DFT results

cubic BAs (F-43m), Sb on B's site, charge +1, 1 unpaired electron, no free-carrier scattering, 1e20 defects/cm³ by PBEsol (partly with r2SCAN force constants) + T-matrix and Boltzmann transport (remark: the same calculation in r2SCAN missed its lab check on dopants that give free carriers; leaves out scattering by the defect's spin or reorientation; from a small supercell, whose images affect the defect strongly) -> 300 K lattice thermal conductivity with phonon MFPs boundary-limited to 20 nm 17.4 W m⁻¹ K⁻¹, 300 K lattice thermal conductivity with phonon MFPs boundary-limited to 100 nm 42.5 W m⁻¹ K⁻¹, 300 K lattice thermal conductivity with phonon MFPs boundary-limited to 1000 nm 72.6 W m⁻¹ K⁻¹
Al(iPr-amd)(C2H5)2 adsorbed on Al-terminated θ-CuAl2(001), iPr-amd: N,N'-diisopropylacetamidinate by rev-vdW-DF2 -> minimum adsorbate–surface C–Al distance 2.16 Å, minimum adsorbate–surface N–Al distance 2.00 Å, longest Al-C bond length in the adsorbate 2.53 Å, r_max(C–C), adsorbate-internal bonds 1.54 Å, longest Al-N bond length in the adsorbate 2.02 Å, longest C-N bond length in the adsorbate 1.55 Å
a-GaZnO (Ga:Zn = 5:1), Ga atom (with a share of the trapped electrons; neighbours O at 1.81, 1.84, 1.85 and 1.85 Å; nearest metal Ga at 2.80 Å; 2.34 Å from the defect) at an O vacancy (charge 0; the missing O was bonded to 2 Ga and 2 Zn; nearest metals Zn at 1.6 Å, Ga at 1.6 Å, Zn at 2.2 Å, Ga at 2.3 Å and Ga at 3.2 Å) by r2SCAN ΔSCF (remark: not checked against measurements; a learned potential made the glass) -> E_B(Ga 2p) − ⟨E_B(Ga 2p, defect-free film)⟩ 0.30 eV
amorphous InGaZnO4 generated with a cooling rate of 3 K/ps, Zn atom (bonded to 4 O; 3.95 Å from the defect) at an O vacancy holding one H (charge -1; as H on metal; the missing O was bonded to 2 Ga and 1 Zn; nearest metals Ga at 1.6 Å, Zn at 1.7 Å, Ga at 2.1 Å, Ga at 3.1 Å and Zn at 3.5 Å) by DFT-r2SCAN (remark: such values missed their lab check; a learned potential made the glass; it may ionize in a larger cell; metals trap two of the electrons, and in HSE06 such forms are almost never as stable as charge +1) -> C_Q(⁶⁷Zn) 36.8 MHz, EFG tensor asymmetry 0.12
amorphous oxide with a metal composition of In:Ga:Zn = 1:2:1, Ga atom (bonded to 4 O; 3.97 Å from the defect) at interstitial H (charge +1; as a hydroxyl; nearest metals In at 2.7 Å, Ga at 2.9 Å, In at 2.9 Å, Ga at 3.2 Å and Ga at 3.3 Å) by HSE06 on r2SCAN geometries (remark: such values missed their lab check; a learned potential made the glass; includes a lasting rearrangement of the glass; the sign means little, as η is near 1) -> C_Q (e²qQ/h) of ⁷¹Ga 18.3 MHz
clean (0001) surface of ruthenium, butylamine adsorbed, 1.01 nm² of surface per supercell by transition-state theory on r2SCAN+rVV10 -> Arrhenius activation energy of molecular desorption at 250 °C 1.78 eV, lg(A/s⁻¹) for desorption of the undissociated molecule, T = 250 °C 18.1, log10 of the rate coefficient for molecular desorption in s⁻¹ at 150 °C -3.1, log10 of the rate coefficient for molecular desorption in s⁻¹ at 250 °C 1.0, log10 of the rate coefficient for molecular desorption in s⁻¹ at 350 °C 3.7, log10 of the rate coefficient for molecular desorption in s⁻¹ at 450 °C 5.7
β-silicon nitride, substitutional Ti on the Si site, charge state -1, total spin 1/2, point group approx. Cs by r2SCAN on HSE06 geometries -> total nitrogen spin population 0.11 electrons, total silicon spin population 0.09 electrons, total titanium spin population 0.81 electrons
zinc-blende aluminum arsenide, Ta interstitial defect by DFT-HSE06 (remark: a lower state may be missing; this method missed its lab check) -> most positive thermodynamically stable charge state 2 e, lowest value of q among the stable charge states 0.00 e
interstitially dissolved F at the [001] symmetric tilt Σ5 (310) boundary in CsCl-type IrAl, 0.85 nm² per solute atom by DFT-r2SCAN (remark: not checked against measurements) -> ΔW_sep per solute atom (Rice-Wang), solute at the most stable site of either fracture surface, negative for embrittlement -2.50 eV, W_sep(segregated) − W_sep(clean), solute at the lowest-energy site on either fracture surface -0.47 J/m^2, FS segregation energy of the solute from an interstitial site in bulk IrAl, minimum-energy site on either fracture surface (negative = bound) -6.56 eV
hydroxylated m-ZrO2(-111) with 4.5 bridging OH/nm², reaction O-H* + HfCl4 → O-HfCl3* + HCl at a full inhibitor layer of butylphosphonic acid (bound by BuPO3H2 + OH* → PC4H10O3* + H2O; 4.5 per nm²), less one molecule per cell,, cell footprint 1.33 nm², gas pressure set to 10 Pa by transition-state theory on optB88-vdW//r2SCAN+rVV10 (remark: not checked against measurements; from a constrained structure, not a true saddle; other bonds change too; the reference layer relaxed to a lower form; the separated products may be too high; the true top may be higher; with estimated vibrations) -> log10 of the net turnover frequency in s⁻¹ at 150 °C, neglecting competing reactions -3.4, log10 of the net turnover frequency in s⁻¹ at 250 °C, neglecting competing reactions -2.9, log10 of the net turnover frequency in s⁻¹ at 350 °C, neglecting competing reactions -2.4
orthorhombic silicon phosphide by optB88-vdW//rev-vdW-DF2 (remark: not checked against measurements) -> enthalpy of formation at 298 K from solid Si and black phosphorus (harmonic approximation) -0.152 eV/atom
the reaction SiClI* → SiI* + Cl* on Si-terminated C49-TiSi2(021) (axes a < c < b) by rev-vdW-DF2 (remark: this method missed its lab check; the saddle has no imaginary mode on a rigid slab; the surface itself rearranges) -> E_TS − E_IS, with the adsorbed reactant as initial state 0.21 eV
4H-silicon carbide (P6_3mc, No. 186), C interstitial paired with a C interstitial, 4H polytype, charge +2, Cs symmetry, local vibrational mode: the highest of 4, shared by the defect's C and C by RPBE at r2SCAN's lattice -> harmonic vibrational wavenumber 1788 cm-1
pair of neutral Ar and Cr atoms in vacuum, lowest-energy state found, zero impact parameter, as a function of c.m. collision energy by scalar-relativistic LDA (remark: not checked against measurements) -> internuclear separation at closest approach for E = 1 eV 2.048 Å, internuclear separation at closest approach for E = 3 eV 1.786 Å, internuclear separation at closest approach for E = 10 eV 1.489 Å, internuclear separation at closest approach for E = 30 eV 1.220 Å, internuclear separation at closest approach for E = 100 eV 0.922 Å, internuclear separation at closest approach for E = 300 eV 0.702 Å
tetragonal palladium oxide (P4_2/mmc, No. 131), r2SCAN lattice parameters and atomic positions by DFT-r2SCAN (remark: it has a gap, or nearly one, in some functional, so may be no metal) -> (ρ₀λ)_a, constant mean free path 59.3 ×10⁻¹⁶ Ω m², (ρ₀λ)_c, constant mean free path 87.7 ×10⁻¹⁶ Ω m², resistivity-mean free path product ρλ in the constant-λ approximation (from the orientationally averaged conductivity) 66.5 ×10⁻¹⁶ Ω m²
gaseous SnMe(vinyl), name: methyl(vinyl)tin by binary-encounter-Bethe (BEB) theory on Hartree-Fock orbitals with an ωB97M-V threshold (remark: not checked against measurements) -> electron-impact ionization rate constant (Maxwellian EEDF, T_e = 2 eV) 8.6e-16 m³/s, electron-impact ionization rate constant (Maxwellian EEDF, T_e = 3 eV) 5e-15 m³/s, electron-impact ionization rate constant (Maxwellian EEDF, T_e = 5 eV) 2.5e-14 m³/s, electron-impact ionization rate constant (Maxwellian EEDF, T_e = 10 eV) 1.1e-13 m³/s
bixbyite indium oxide (Ia-3, No. 206), O interstitial paired with substitutional Ti on the In site, minimum-energy configuration at every charge state by DD-r2SCAN (remark: the supercell may bias an open shell's anisotropy; not checked against measurements) -> min. slope of formation energy vs. (001) biaxial tensile strain across orientational variants of the defect, q = +2, E_F = VBM -51 meV/%, upper bound over defect orientations of the formation energy change per unit tensile biaxial strain in the (001) plane, charge +2, Fermi level at VBM -5 meV/%, strain derivative of the defect formation energy for uniaxial stress along [110] (tensile strain positive), charge state +2, E_F at the VBM, minimum over defect orientations -45 meV/%, formation energy change per unit tensile strain under [110] uniaxial stress, highest value over orientations, q = +2, E_F at the valence band maximum 9 meV/%
gas-phase dissociative ionization e⁻ + AlMe2(SiMe3) → AlMe(SiMe3)⁺ + CH3 + 2 e⁻ by CCSD(T)//ωB97X-D3(BJ) (remark: not checked against measurements) -> thermochemical threshold E_th(0 K) 9.13 eV
gas-phase reaction AlMe2(OEt) → AlMe2(OH) + C2H4 by transition-state theory on ωB97M-V//PBE0-D3(BJ) (remark: not checked against measurements) -> log10 of the high-pressure-limit rate constant in s⁻¹ at 200 °C -16.4, log10 of the high-pressure-limit rate constant in s⁻¹ at 300 °C -11.1, log10 of the high-pressure-limit rate constant in s⁻¹ at 400 °C -7.4
reaction of [WO2F2(H2O)2] with HF in water to give [WOF3(OH)(H2O)] and H2O by ωB97M-V/SMD//B3LYP-D4 with 12 explicit outer waters (remark: not checked against measurements, and ωB97M-V/SMD's mean absolute error on binding constants is 1.8 log units) -> base-10 logarithm of the equilibrium constant at 25 °C -0.2, standard free energy of reaction (ΔG°_r, 25 °C) 1.4 kJ mol⁻¹
surface reaction Mo(NH)(CO)2(ads) → MoN(CO)2(ads) + H(ads) on the Mo/N-terminated (001) plane of β-Mo2N by r2SCAN+rVV10//rev-vdW-DF2 (remark: this method puts whole depositions too far uphill) -> reaction energy at infinite separation of the adsorbed species 0.03 eV
fourth transition state in the aqueous cleavage of the Si-N bond of SiF3-N(SiH3)2 (a cluster model of silicon nitride) by water (helped by F⁻), 3 further explicit waters, etchant at 1 mol/L, associative path; at this point: Si-F breaks and H transfer by ωB97M-V/SMD//B3LYP-D4 -> WBI(Si–N_leaving) 0.62, partial charge on the central Si from IAO population analysis 1.92 e, intrinsic atomic orbital (IAO) charge of the departing nitrogen -1.34 e
CaRh6As4 (P-6m2, No. 187), r2SCAN lattice parameters and atomic positions by r2SCAN + spin-orbit coupling + Boltzmann transport with a constant mean free path (remark: the same calculation in r2SCAN missed its lab check) -> ordinary R_H at 295 K (H ∥ a, low-field limit, negative if electron-like) -0.927 ×10⁻¹⁰ m³/C, initial slope dρ_H/dB of the ordinary Hall resistivity at 295 K for B ∥ c (negative if electron-like) 2.75 ×10⁻¹⁰ m³/C, direction-averaged ordinary low-field Hall coefficient R_H at 295 K (negative for electrons) 0.300 ×10⁻¹⁰ m³/C
the reaction W(C6H6)2* → W(cyclo[CCHCHCHCHCH])(C6H6)* + H* on Si-terminated tetragonal WSi2(112) by optB88-vdW//rev-vdW-DF2 (remark: this method puts whole depositions too far uphill) -> reaction energy at infinite separation of the adsorbed species -2.14 eV
t-phase ZrO2 (P42/nmc) with 3.12% Cd (cation-site basis) and 1.56% compensating O vacancies (O-site basis), cell and ions relaxed to zero stress, single Zr31CdO63 SQS cell by DFT-PBEsol (remark: the same calculation in r2SCAN+rVV10 missed its lab check) -> relative energy with respect to the ferroelectric Pca2_1 phase 17.1 meV per formula unit
gallium arsenide (F-43m, No. 216), Ge_Ga at the (111) CTB, rotational twin, charge state +1 by r2SCAN (VASP) (remark: not checked against measurements; uncertain by about 0.005 eV from the potential step across the fault) -> dopant segregation energy at the site closest to the fault plane, taken from the side of the polar fault with the lower dopant energy, negative values meaning segregation is favored -0.007 eV, minimum segregation energy over sites near the planar fault, for the side of the polar fault on which the defect has the lower energy, negative if bound to the fault -0.008 eV
layer of adsorbed CH2CHCH2 on silicon-terminated NiSi2 (111), slab area 1.15 × 10⁻¹⁴ cm² per cell by optB88-vdW//rev-vdW-DF2 (remark: not checked against measurements) -> adlayer formation energy per adsorbate at 0.9/nm², with gaseous CH4 and H2 as reference states 2.21 eV, adlayer formation energy per adsorbate at 1.7/nm², with gaseous CH4 and H2 as reference states 2.27 eV, adlayer formation energy per adsorbate at 7.8/nm², with gaseous CH4 and H2 as reference states 2.77 eV
reaction Ni(tmeda)* + O* → Ni(CH3N(CH3)CH2CHN(CH3)CH3)* + OH* on Ni(111), tmeda: tetramethylethylenediamine by harmonic transition-state theory on optB88-vdW//rev-vdW-DF2 (remark: the same calculation in rev-vdW-DF2 missed its lab check on barriers; a lower minimum lies just before the saddle) -> log10 k_fwd (s⁻¹ per site, unit coverages) at 200 °C -4.2, log10 k_fwd (s⁻¹ per site, unit coverages) at 300 °C -1.2, log10 k_fwd (s⁻¹ per site, unit coverages) at 400 °C 1.0
nitrogen at a Σ5 (001) twist grain boundary in face-centered cubic copper, at interstitial sites, 1.56 atoms nm⁻² of solute by LAK + Landauer transport (remark: the same calculation in r2SCAN missed its lab check on pure metals' clean boundaries; may not be converged) -> solute-induced increase in specific grain boundary resistance 0.149 fΩ m², area-normalized resistance 0.305 fΩ m², mean electron reflectivity 25.2 %, Landauer G/A 0.8257 ×10¹⁵ S/m²
gaseous IrMe2, name: dimethyliridium by ωB97M-V//ωB97X-D3(BJ) (remark: not checked against measurements; a ground state's spin is unsure) -> adiabatic electron affinity E_ea 0.86 eV, anion vertical detachment energy 0.81 eV
gas-phase reaction Zr(OMe)3(OiPr) → ZrH(OMe)3 + Me2CO by CCSD(T)//ωB97M-V (remark: not checked against measurements; the saddle lies below the separated products) -> enthalpy of activation at 298 K (one step) 187.7 kJ mol⁻¹
the reaction Ir(EtCp)(chd)* + O* → Ir(EtCp)* + cyclo[CH(O)CHCH2CH2CHCH]* on Ir(211), chd: 1,3-cyclohexadiene by harmonic transition-state theory on optB88-vdW//rev-vdW-DF2 (remark: the same calculation in rev-vdW-DF2 missed its lab check on barriers; the path may rise further; the barrier may be too low, as DFT didn't follow the whole path; a much lower path may exist; only an estimate, as no saddle converged) -> log10 k_fwd (s⁻¹ per site, unit coverages) at 200 °C -14.4, log10 k_fwd (s⁻¹ per site, unit coverages) at 300 °C -9.3, log10 k_fwd (s⁻¹ per site, unit coverages) at 400 °C -5.8, base-10 logarithm of the per-site reverse rate constant in s⁻¹ at 300 °C and unit coverages -8.4